Calculated properties

1. In2MoO6 (P42/mnm), temperature: 300: DFT-HSE06 highest principal lattice thermal conductivity at 300 K from the Peierls–Boltzmann equation with the HSE06 hybrid functional 6.00 W/m-K, mean phonon thermal conductivity κ$_{ph}$ at 300 K for isotopically pure material (Boltzmann transport, HSE06) 5.89 W/m-K, four-phonon scattering rate normalized to the total rate for heat-carrying phonons at 300 K (BTE at the HSE06 level) 9.7 %, HSE06 BTE mean free path Λ$_{50}$ at 50% thermal conductivity accumulation at 300 K 14.3 nm, κ$_{L}$ along a at 300 K (HSE06, BTE) 6.00 W/m-K, lattice thermal conductivity κ$_{b}$ at 300 K from HSE06 BTE calculations 6.00 W/m-K
2. ordered Mg$_{0.75}$Cd$_{0.25}$S (Pmn2$_{1}$, No. 31), temperature: 300: DFT-HSE06 highest principal lattice thermal conductivity at 300 K from the Peierls–Boltzmann equation with the HSE06 hybrid functional 9.90 W/m-K, mean phonon thermal conductivity κ$_{ph}$ at 300 K for isotopically pure material (Boltzmann transport, HSE06) 9.57 W/m-K, four-phonon scattering rate normalized to the total rate for heat-carrying phonons at 300 K (BTE at the HSE06 level) 9.0 %, HSE06 BTE mean free path Λ$_{50}$ at 50% thermal conductivity accumulation at 300 K 142.9 nm, κ$_{L}$ along a at 300 K (HSE06, BTE) 9.66 W/m-K, lattice thermal conductivity κ$_{b}$ at 300 K from HSE06 BTE calculations 8.26 W/m-K
3. lithium copper antimonide (Li$_{2}$CuSb) (F$\bar{4}$3m, No. 216), temperature: 300: DFT-HSE06 highest principal lattice thermal conductivity at 300 K from the Peierls–Boltzmann equation with the HSE06 hybrid functional 3.56 W/m-K, mean phonon thermal conductivity κ$_{ph}$ at 300 K for isotopically pure material (Boltzmann transport, HSE06) 3.60 W/m-K, four-phonon scattering rate normalized to the total rate for heat-carrying phonons at 300 K (BTE at the HSE06 level) 25.8 %, HSE06 BTE mean free path Λ$_{50}$ at 50% thermal conductivity accumulation at 300 K 9.9 nm, κ$_{L}$ along a at 300 K (HSE06, BTE) 3.56 W/m-K, lattice thermal conductivity κ$_{b}$ at 300 K from HSE06 BTE calculations 3.56 W/m-K
4. chalcopyrite CGSe, temperature: 300: DFT-HSE06 highest principal lattice thermal conductivity at 300 K from the Peierls–Boltzmann equation with the HSE06 hybrid functional 7.80 W/m-K, mean phonon thermal conductivity κ$_{ph}$ at 300 K for isotopically pure material (Boltzmann transport, HSE06) 7.09 W/m-K, four-phonon scattering rate normalized to the total rate for heat-carrying phonons at 300 K (BTE at the HSE06 level) 13.6 %, HSE06 BTE mean free path Λ$_{50}$ at 50% thermal conductivity accumulation at 300 K 233.9 nm, κ$_{L}$ along a at 300 K (HSE06, BTE) 6.66 W/m-K, lattice thermal conductivity κ$_{b}$ at 300 K from HSE06 BTE calculations 6.66 W/m-K